First-principles data

F adsorbed on clean Si(100)-p(2×2) with tilted dimers, 3.4 atoms/nm², removal of one surface atom as SiF2(g), 1.18 nm² cell | rev-vdW-DF2//r²SCAN+rVV10 (remark: not checked against measurements; an upper bound) | energy of removal at the most favourable site found, using surface ligands where any are needed: 4.08 eV
Si0.5Ge0.5(100)-(2×1), with one Cl on each dimer atom, after replacing 4.9 Cl per nm² by F, removal of one surface atom as SiF3(g), 1.23 nm² cell | RPBE//r²SCAN+rVV10 (remark: not checked against measurements; a rebuilt layer, which a real surface needn't reach; an upper bound; one random arrangement of the alloy) | energy of removal at the most favourable site found, using surface ligands where any are needed: 2.08 eV
initially bare Cu(100), after adsorbing 3.9 Cl per nm², removal of one surface atom as CuCl2(g), 1.01 nm² cell | r²SCAN+rVV10 (remark: not checked against measurements; an upper bound) | energy of removal at the most favourable site found, using surface ligands where any are needed: 5.21 eV
clean Ru(0001) surface after uptake of 7.9 O atoms/nm², removal of one surface atom as RuO4(g), 0.76 nm² cell | r²SCAN+rVV10 (remark: not checked against measurements; an upper bound) | energy of removal at the most favourable site found, using surface ligands where any are needed: 10.18 eV
reconstructed fluorinated monoclinic HfO2(-111) surface bearing F, after replacement of 0.8 O atoms per nm² with 2 F each, removal of one surface atom as HfF4(g), 1.31 nm² cell | RPBE//r²SCAN+rVV10 (remark: not checked against measurements; a rebuilt layer, which a real surface needn't reach; an upper bound) | energy of removal at the most favourable site found, using surface ligands where any are needed: 1.17 eV
H adsorbed on clean Ge(100)-p(2×2) with tilted dimers, 6.3 atoms/nm², removal of one surface atom as GeH4(g), 1.28 nm² cell | RPBE//r²SCAN+rVV10 (remark: not checked against measurements; an upper bound) | energy of removal at the most favourable site found, using surface ligands where any are needed: 2.88 eV
clean Al(110) surface after uptake of 6.7 O atoms/nm², removal of one surface atom as AlO(g), 0.90 nm² cell | RPBE//r²SCAN+rVV10 (remark: not checked against measurements; a rebuilt layer, which a real surface needn't reach; an upper bound) | energy of removal at the most favourable site found, using surface ligands where any are needed: 5.64 eV